Simulation summary

* InSnAu4Sb2Bi4 [No. 6]: optB88-vdW (remark: doubtful: it includes the strain energy of another functional's geometry) energy of mixing from InAu2SbBi2 and SnAu2SbBi2 in the R3m structure 1.347 meV/atom